Simulation summary

| crystal | symmetry | theory | result |
|---|---|---|---|
| LaMn₂C₂ | I4/mmm | r2SCAN | EFG Vzz (La) -17.9 ×10²¹ V/m²; (Vxx − Vyy)/Vzz at the La site 0.00; modulus of the lanthanum nuclear quadrupole coupling e²Qq/h 89.0 MHz; highest La NQR frequency 19.1 MHz; EFG Vzz (Mn) 5.00 ×10²¹ V/m²; (Vxx − Vyy)/Vzz at the Mn site 0.00 |
| LaAgSe₂ | Cc | r2SCAN+rVV10 | EFG Vzz (Ag) 8.69 ×10²¹ V/m²; (Vxx − Vyy)/Vzz at the Ag site 0.62; EFG Vzz (La) -1.42 ×10²¹ V/m²; (Vxx − Vyy)/Vzz at the La site 0.95; modulus of the lanthanum nuclear quadrupole coupling e²Qq/h 7.08 MHz; highest La NQR frequency 1.37 MHz |
| Ta6VMn5 | Cmmm | r2SCAN | EFG Vzz (V) -0.35 ×10²¹ V/m²; (Vxx − Vyy)/Vzz at the V site 0.96; modulus of the vanadium nuclear quadrupole coupling e²Qq/h 0.440 MHz; highest V NQR frequency 0.085 MHz |
| Ba₂Sc₂(B₂O₅)(BO₃)₂ | C2/c | r2SCAN | EFG Vzz (Ba) -4.91 ×10²¹ V/m²; (Vxx − Vyy)/Vzz at the Ba site 0.85; modulus of the barium nuclear quadrupole coupling e²Qq/h 28.0 MHz; highest Ba NQR frequency 15.6 MHz |
| Ga₂Sn₃Br₈ | C2/m | r2SCAN+rVV10 | EFG Vzz (Ga) -1.45 ×10²¹ V/m²; (Vxx − Vyy)/Vzz at the Ga site 0.18; modulus of the gallium nuclear quadrupole coupling e²Qq/h 6.01 MHz; highest Ga NQR frequency 3.02 MHz |
| BiSiTe₃ | P-31m | r2SCAN+rVV10 | EFG Vzz (Bi) 7.64 ×10²¹ V/m²; (Vxx − Vyy)/Vzz at the Bi site 0.00; modulus of the bismuth nuclear quadrupole coupling e²Qq/h 78.0 MHz; highest Bi NQR frequency 13.0 MHz; EFG Vzz (Si) -2.66 ×10²¹ V/m²; (Vxx − Vyy)/Vzz at the Si site 0.00 |
| In₈Ga₂Bi | C2/m | r2SCAN | EFG Vzz (Ga) 3.34 ×10²¹ V/m²; (Vxx − Vyy)/Vzz at the Ga site 0.22; modulus of the gallium nuclear quadrupole coupling e²Qq/h 13.8 MHz; highest Ga NQR frequency 6.96 MHz; EFG Vzz (Bi) 12.5 ×10²¹ V/m²; (Vxx − Vyy)/Vzz at the Bi site 0.88 |
| Na2Cd(SO4)2·4H2O | P21/c | r2SCAN | EFG Vzz (S) -0.96 ×10²¹ V/m²; (Vxx − Vyy)/Vzz at the S site 0.55; modulus of the sulfur nuclear quadrupole coupling e²Qq/h 1.60 MHz; highest S NQR frequency 0.841 MHz |
| Li2TcBr6 | R-3 | r2SCAN+rVV10 | EFG Vzz (Li) 0.00 ×10²¹ V/m²; EFG Vzz (Tc) -0.21 ×10²¹ V/m²; (Vxx − Vyy)/Vzz at the Tc site 0.69; modulus of the technetium nuclear quadrupole coupling e²Qq/h 0.659 MHz; highest Tc NQR frequency 0.106 MHz; EFG Vzz (Br) 30.2 ×10²¹ V/m² |
| SrCaGa | C2/m | r2SCAN | EFG Vzz (Sr) -1.99 ×10²¹ V/m²; (Vxx − Vyy)/Vzz at the Sr site 0.98; modulus of the strontium nuclear quadrupole coupling e²Qq/h 14.6 MHz; highest Sr NQR frequency 2.24 MHz; EFG Vzz (Ca) 1.25 ×10²¹ V/m²; (Vxx − Vyy)/Vzz at the Ca site 0.10 |
| Sr6Au2O | P21/c | r2SCAN | EFG Vzz (O) 1.50 ×10²¹ V/m²; (Vxx − Vyy)/Vzz at the O site 0.93; modulus of the oxygen nuclear quadrupole coupling e²Qq/h 0.930 MHz; highest O NQR frequency 0.249 MHz |
| Y5Zn4Ga | P4/mmm | r2SCAN | EFG Vzz (Ga) -2.99 ×10²¹ V/m²; (Vxx − Vyy)/Vzz at the Ga site 0.00; modulus of the gallium nuclear quadrupole coupling e²Qq/h 12.4 MHz; highest Ga NQR frequency 6.19 MHz |
| YSGG (Y₃Sc₂Ga₃O₁₂) | - | r2SCAN | EFG Vzz (Ga) -4.74 ×10²¹ V/m²; (Vxx − Vyy)/Vzz at the Ga site 0.00; modulus of the gallium nuclear quadrupole coupling e²Qq/h 19.6 MHz; highest Ga NQR frequency 9.80 MHz; EFG Vzz (O) 5.60 ×10²¹ V/m²; (Vxx − Vyy)/Vzz at the O site 0.26 |
| VMoCr₁₄ | Cmmm | r2SCAN | EFG Vzz (V) -0.98 ×10²¹ V/m²; (Vxx − Vyy)/Vzz at the V site 0.95; modulus of the vanadium nuclear quadrupole coupling e²Qq/h 1.23 MHz; highest V NQR frequency 0.237 MHz; EFG Vzz (Mo) -2.07 ×10²¹ V/m²; (Vxx − Vyy)/Vzz at the Mo site 0.47 |
| K₈CaPo₆ | I-42m | r2SCAN+rVV10 | EFG Vzz (K) 0.84 ×10²¹ V/m²; (Vxx − Vyy)/Vzz at the K site 0.80; modulus of the potassium nuclear quadrupole coupling e²Qq/h 1.23 MHz; highest K NQR frequency 0.677 MHz; EFG Vzz (Ca) 2.16 ×10²¹ V/m²; (Vxx − Vyy)/Vzz at the Ca site 0.00 |
| Sc₄Ni₂GaGe₄ | C2/m | r2SCAN | EFG Vzz (Ni) -1.05 ×10²¹ V/m²; (Vxx − Vyy)/Vzz at the Ni site 0.59; modulus of the nickel nuclear quadrupole coupling e²Qq/h 4.13 MHz; highest Ni NQR frequency 2.18 MHz; EFG Vzz (Ga) -3.94 ×10²¹ V/m²; (Vxx − Vyy)/Vzz at the Ga site 0.63 |
| LiTl5Br6 | C2/m | r2SCAN+rVV10 | EFG Vzz (Li) 0.075 ×10²¹ V/m²; (Vxx − Vyy)/Vzz at the Li site 0.12; modulus of the lithium nuclear quadrupole coupling e²Qq/h 0.072 MHz; highest Li NQR frequency 0.036 MHz |
| KLi₂SbI₆ | R-3 | r2SCAN+rVV10 | EFG Vzz (K) -0.83 ×10²¹ V/m²; (Vxx − Vyy)/Vzz at the K site 0.00; modulus of the potassium nuclear quadrupole coupling e²Qq/h 1.21 MHz; highest K NQR frequency 0.605 MHz; EFG Vzz (Li) 0.00 ×10²¹ V/m²; EFG Vzz (Sb) -0.42 ×10²¹ V/m² |
| C14H18Br2I2N2 | P-1 | r2SCAN+rVV10 | EFG Vzz (N) -2.77 ×10²¹ V/m²; (Vxx − Vyy)/Vzz at the N site 0.70; modulus of the nitrogen nuclear quadrupole coupling e²Qq/h 1.37 MHz; highest N NQR frequency 1.26 MHz; EFG Vzz (Br) 48.0 ×10²¹ V/m²; (Vxx − Vyy)/Vzz at the Br site 0.05 |
| Ca₂Ag₅F₁₂ | P-1 | r2SCAN | EFG Vzz (Ca) 1.91 ×10²¹ V/m²; (Vxx − Vyy)/Vzz at the Ca site 0.92; modulus of the calcium nuclear quadrupole coupling e²Qq/h 1.89 MHz; highest Ca NQR frequency 0.368 MHz |
| BaSr₂Al₂As₄ | C2/m | r2SCAN+rVV10 | EFG Vzz (Ba) 11.4 ×10²¹ V/m²; (Vxx − Vyy)/Vzz at the Ba site 0.82; modulus of the barium nuclear quadrupole coupling e²Qq/h 65.1 MHz; highest Ba NQR frequency 36.0 MHz; EFG Vzz (Sr) 4.87 ×10²¹ V/m²; (Vxx − Vyy)/Vzz at the Sr site 0.37 |
| MnScF7 | P21 | r2SCAN+U | EFG Vzz (Mn) -4.44 ×10²¹ V/m²; (Vxx − Vyy)/Vzz at the Mn site 0.01; modulus of the manganese nuclear quadrupole coupling e²Qq/h 35.4 MHz; highest Mn NQR frequency 10.6 MHz; EFG Vzz (Sc) 3.30 ×10²¹ V/m²; (Vxx − Vyy)/Vzz at the Sc site 0.16 |
| Ca₂Pd₃Bi | R-3m | r2SCAN | EFG Vzz (Ca) -0.48 ×10²¹ V/m²; (Vxx − Vyy)/Vzz at the Ca site 0.00; modulus of the calcium nuclear quadrupole coupling e²Qq/h 0.478 MHz; highest Ca NQR frequency 0.102 MHz; EFG Vzz (Pd) -7.80 ×10²¹ V/m²; (Vxx − Vyy)/Vzz at the Pd site 0.01 |
| Hf₃Ru₄Ga | R-3m | r2SCAN | EFG Vzz (Ga) -0.44 ×10²¹ V/m²; (Vxx − Vyy)/Vzz at the Ga site 0.00; modulus of the gallium nuclear quadrupole coupling e²Qq/h 1.82 MHz; highest Ga NQR frequency 0.912 MHz |